VPt8 (I4/mmm, No. 139), (110) surface, 11.7 Å slab | DFT-HSE06 (remark: doubtful: it includes the strain energy of another functional's geometry) | γ_surf: 1.85 J m-2